Calculated properties

clean (110) facet of W, reaction Hf(NMe2)4 → Hf(NMe2)3* + NMe2* (Hf(NMe2)4 = tetrakis(dimethylamido)hafnium) at a full inhibitor layer of butanethiol (bound by BuSH → C4H9* + S* + ½ H2; 2.7 per nm²), less one molecule per cell,, simulation cell cross-section 1.48 nm² by r²SCAN+rVV10 => Bader charge of the reacting W atom at the transition state 0.41 e, Bader charge of the reacting Hf atom at the transition state 2.35 e, Bader charge of the reacting N atom at the transition state -1.21 e